| formula | space group | case | method | remark | result |
|---|---|---|---|---|---|
| MoCl4* + H* → MoCl3* + HCl* at the Si-terminated (110) facet of Mo3Si with 14.8 H per nm² already preadsorbed | - | 1.35 nm² of surface per periodic cell | RPBE//rev-vdW-DF2 | an adsorbed state may be short-lived; the layer rearranges into a higher form than its reference, and a lower one may exist; the barrier may be too low, as DFT didn't follow the whole path; only an estimate, as no saddle converged | energy barrier measured from the isolated adsorbed reactants 2.38 eV |
| CH2 on CH2CHCH2-precovered Ir(111) (2.9 CH2CHCH2/nm²) | - | 1.03 nm² of surface per periodic cell | r²SCAN+rVV10//rev-vdW-DF2 | the same calculation in rev-vdW-DF2 missed its lab check on clean surfaces; an adsorbed state may be short-lived | weakening of adsorption relative to the clean surface (positive if weaker) 0.03 eV |
| product complex of the gas-phase ligand exchange Co(acac)2 + AlH(CH3)2 → CoH(acac) + Al(acac)(CH3)2 | - | quartet; acac: acetylacetonate | PW6B95-D3(BJ)//ωB97X-D3(BJ) | not checked against measurements | enthalpy minus the summed enthalpies of the isolated reactants, all at 298 K -134.8 kJ/mol |
| Hf–O bond cleavage in HfF3-OHf(OH)3 (a cluster model of HfO2) by HF together with H3O⁺ in aqueous solution | - | microsolvated by 3 additional waters, etchant at 1 mol L⁻¹ with its components already associated, alternative to the lowest-energy path found, new group first adds to the metal | ωB97M-V/SMD//B3LYP-D4 | this method missed its lab check; a structure keeps a stray imaginary mode; the metal has fewer neighbors than in many solids, so may react far more easily than its film; the metal may hold too few waters; ωB97M-V's barriers on metals are below measured ones; forms with a further bridge, which can be much lower, were left out | activation free energy at 25 °C (largest rise from the reactants or any earlier minimum) 52.3 kJ/mol |
| gaseous Co(iPr-amd)2 | - | name: bis(N,N'-diisopropylacetamidinato)cobalt | binary-encounter-Bethe (BEB) theory on G0W0 levels//ωB97X-D3(BJ) | not checked against measurements | total ionisation cross section σ_ion for 50 eV electrons 56.0 Å²; total ionisation cross section σ_ion for 70 eV electrons 59.5 Å²; total ionisation cross section σ_ion for 100 eV electrons 58.3 Å²; total ionisation cross section σ_ion for 200 eV electrons 46.8 Å²; total ionisation cross section σ_ion for 500 eV electrons 27.9 Å²; total ionisation cross section σ_ion for 1000 eV electrons 17.0 Å² |
| a-SiO2 (4.1 OH/nm²) | - | band of the rock of CH3 bonded to N (the 3rd highest in wavenumber of 3 such; 2 modes per cell) at the reacting site before the step O-H* + (O)2Hf(C5H5)(NMe2)* → (O)3Hf(C5H5)* + HNMe2 (earlier: HfCp(NMe2)3 binds at O-H and loses NMe2 as HNMe2, then the grafted group loses NMe2 as HNMe2 to another O-H), cell covering 1.5 square nanometres | r²SCAN+rVV10 | not checked against measurements; one small patch, and a learned potential made the glass | IIR per cell (E ⊥ surface) 0.5 km/mol |
| CH3C(O)CHC(CH2)O* on Si-terminated PtSi(011) (b < a < c) at a preadsorbed Si coverage of 15.8 nm⁻² | - | 1.58 nm² of surface per periodic cell | optB88-vdW//rev-vdW-DF2 | the same calculation in rev-vdW-DF2 missed its lab check on clean surfaces; the surface itself rearranges; the layer rearranges into a higher form than its reference, and a lower one may exist; the search may have missed a lower arrangement of the layer | formation energy (gas-phase references: CH4, H2O, H2) 3.33 eV; weakening of adsorption relative to the clean surface (positive if weaker) 0.10 eV |
| Nb | Im-3m | Mn on Nb's site | optB86b-vdW on r²SCAN geometries | not checked against measurements | dissolution energy of Mn, referenced to bulk Mn 0.29 eV |
| w-aluminium nitride | - | substitutional W on the Al site, spin magnetic moments of 2 and 3 μB in charge states +1 and 0, respectively | HSE06 hybrid DFT | the spin is unsure; such values missed their lab check | lattice relaxation energy in charge state +1, starting from the relaxed structure of charge state 0 1.16 eV; SHR in charge state +1, from the geometry of charge state 0 43; effective phonon energy ħΩ in charge state +1, along the +1/0 configuration coordinate 24 meV; lattice relaxation energy in charge state 0, starting from the relaxed structure of charge state +1 0.78 eV; SHR in charge state 0, from the geometry of charge state +1 30; effective phonon energy ħΩ in charge state 0, along the +1/0 configuration coordinate 21 meV |
| CH3OH* → CH2OH* + H* on Ru(0001) with 3.1 nm⁻² of preadsorbed N,N'-dimethylacetamidinate | - | 1.59 nm² cell, Me-amd: N,N'-dimethylacetamidinate | rev-vdW-DF2 | - | transition-state C–H bond length for the bond being broken 1.44 Å; imaginary frequency of the transition state (magnitude, rigid slab) 803 1/cm; Bader charge on the adsorbate in the transition state (net) -0.14 e; zero-point energy contribution to the forward activation barrier -0.12 eV |
| amorphous Ga-Zn oxide (Ga:Zn = 1:5) | - | Zn atom (bonded to 3 O; to 4 O without the defect; 3.24 Å from the defect) at interstitial H (charge -1; as H on metal; nearest metals Zn at 1.6 Å, Ga at 1.7 Å, Ga at 3.1 Å, Zn at 3.2 Å and Zn at 3.4 Å) | r2SCAN meta-GGA | not checked against measurements; a learned potential made the glass; usually not the lowest form at this charge; without the cell's charged background, about 0.2 eV higher per unit of positive charge; with the core hole its sign may differ | ΔEB(Zn 1s, initial state) with respect to the pristine-film Zn average 0.70 eV; change in the atom's initial-state Zn 1s binding energy on introducing the defect 0.40 eV |
| amorphous InGaZnO4 with 6.9 OH per nm² | - | band of the bend of OH bonded to Ga and In (the 2nd highest in wavenumber of 4 such; one mode per cell) at the reacting site after the step O-H* + WF6 → O-WF5* + HF, 1.2 nm² cell | rev-vdW-DF2 | such values missed their lab check in r2SCAN+rVV10; one small patch, and a learned potential made the glass; the product may have lower forms | harmonic frequency ω 1007 1/cm |
| amorphous InZnO_x (In/Zn = 1/1) | - | In atom (bonded to 6 O; 3.81 Å from the defect) at interstitial H (charge -1; as H on metal; nearest metals Zn at 1.6 Å, In at 2.0 Å, Zn at 2.4 Å, Zn at 2.7 Å and Zn at 3.1 Å) | LAK on r²SCAN geometries | such values missed their lab check, which had only other elements; a learned potential made the glass; usually not the lowest form at this charge; includes a lasting rearrangement of the glass | ¹¹⁵In C_Q -78 MHz |
| Ru diffusion along the Σ11 (113)[1-10] symmetric tilt grain boundary in fcc Rh | - | - | GGA-PBEsol | the same calculation in r2SCAN missed its lab check | excess energy of Ru on a substitutional site over the most favorable Ru configuration there 0.00 eV |
| intact Si-O bond near the interface of amorphous SiO2 on (-201) β-Ga2O3 | - | 1.7 Å into the amorphous SiO2 from interface 1, total charge 0, reaction: Si-O + HF → Si-F + H-O | RPBE | one path at one site in one model; the bonds that change differ from those named; an end point may not be fully relaxed; the top is that of the reactants' approach, before the bond breaks; not checked against measurements | reverse barrier 1.63 eV |
| wurtzite gallium(III) nitride | #186 | interstitial Li atom paired with substitutional Mn on the Ga site, charge +1, spin 2, about C1 symmetry, nucleus: N with 1 Li at 1.93 Å, 3 Ga at 1.95 to 1.99 Å and 1 Mn at 2.13 Å, 2.13 Å from the atom with the most spin | HSE06 hybrid DFT | - | ¹⁴N Fermi contact hyperfine constant 5.19 MHz; dipolar hyperfine coupling T of ¹⁴N (A∥ = A_iso + 2T) 0.65 MHz; ¹⁴N quadrupole coupling constant e²qQ/h -0.90 MHz; ηQ 0.49; site spin magnetisation (Voronoi-cell integration) 0.060 electrons; atomic s spin population ρs (PAW sphere) 0.007 electrons |
| Mn in place of Si at the coincidence phase boundary where Si-terminated CoSi2(111) meets Si-terminated 3C-SiC(111) | - | substitutional at the Si site under greatest compression, 1.10 nm² per solute, 9:13 supercell matching, rotation 13.9°, in-plane strain in SiC of 1.5% and 1.5% | r2SCAN meta-GGA | not checked against measurements; an idealized interface, with no sites tried inside the SiC | solute segregation energy, referenced to a substitutional site in bulk CoSi2 (negative values favour segregation) 0.11 eV |
| β-gallia | - | substitutional Mo on the Ga site, charge +1, spin 1, on the Ga site with 6 O at a mean 2.00 Å, about C1 symmetry, nucleus: Mo with 6 O at 1.94 to 2.11 Å, part of the defect and with the most spin | r²SCAN on HSE06 geometries | not checked against measurements | eQV_zz/h for ⁹⁵Mo 6.49 MHz |
| H-terminated Si0.5Ge0.5(100)-(2×1) (one H per dimer atom) | - | C atom (in C5H3F6O2; bonded to 3 F and C; one of 2 alike) of reacted hexafluoroacetylacetone (enol) (turned into C5H3F6O2 (with H from the slab, on Si)), adsorbed at a surface density of 0.82 × 10¹⁴ per cm² | HSE06 ΔSCF on r²SCAN+rVV10 geometries | not checked against measurements; one random arrangement of the alloy; other products may be lower | core-level shift of C 1s with respect to the C bonded to 3 F and C in gaseous hexafluoroacetylacetone, averaged over 2 such atoms -1.95 eV |
| monoclinic HfO2 | P21/c | C on O's site next to Mg on Hf's site, charge +1, spin 1/2, on the O site with 3 Hf at a mean 2.08 Å, about C1 symmetry, nucleus: Hf with 7 O at 2.01 to 2.27 Å and 1 C at 2.66 Å, 2.66 Å from the atom with the most spin | HSE06 hybrid DFT | - | site spin magnetisation (Voronoi-cell integration) 0.005 electrons; atomic s spin population ρs (PAW sphere) 0.001 electrons; Nd↑ − Nd↓ in the atom's PAW sphere 0.003 electrons |
| Cl adatom on freestanding 1L-WS2 (2H, biaxial strain ε = +4%) | - | - | dielectric-dependent range-separated hybrid r²SCAN | such values missed their lab check | (1+/0) thermodynamic transition level above the valence band edge 0.33 eV; (1+/0) thermodynamic transition level below the conduction band edge 1.58 eV; Fermi-level position of the +1/0 charge-state transition, with the vacuum level as zero -5.83 eV; (0/1-) thermodynamic transition level above the valence band edge 1.32 eV; (0/1-) thermodynamic transition level below the conduction band edge 0.59 eV; Fermi-level position of the 0/-1 charge-state transition, with the vacuum level as zero -4.85 eV |
| the reaction Al(CH3)2Cl2* → Al(CH3)2Cl* + Cl* on Al/Ru-terminated RuAl(110) | - | - | harmonic transition-state theory on RPBE//rev-vdW-DF2 | no saddle was found on the path; further bonds break past the saddle | log10 of the reverse rate constant in s⁻¹ at 300 °C, per site at unit coverages 9.7 |
| the aqueous cleavage of the Si-N bond of Si(NH2)3-NHBH2 (a cluster model of SiBN) by HF | - | 3 further explicit waters, etchant at 1 mol/L, associative path | LC-ωPBE-D3(BJ)/SMD//B3LYP-D4 | this method missed its lab check; probably overstates the barrier, as another protonated group would leave first; ωB97M-V's Si-N barriers are far below those from measured etch rates | activation free energy at 25 °C (largest rise from the reactants or any earlier minimum) 91.1 kJ/mol; log10(k_Eyring/s⁻¹) per bond at 25 °C with 1 mol/L etchant -3.2 |
| zirconium orthosilicate | #141 | Br_i migration, path: the lowest for long-range travel along one line, charge +1 | r2SCAN meta-GGA | a rival form or path lies close; not checked against measurements | migration barrier at a hydrostatic volumetric strain of -1.5% 0.387 eV; migration barrier at a hydrostatic volumetric strain of +1.5% 0.232 eV; migration energy at -2% biaxial strain in the (001) plane 0.596 eV; migration energy at +2% biaxial strain in the (001) plane 0.090 eV; minimum hopping barrier among orientations at ε = -1% under uniaxial stress σ ∥ [100] 0.290 eV; minimum hopping barrier among orientations at ε = +1% under uniaxial stress σ ∥ [100] 0.169 eV |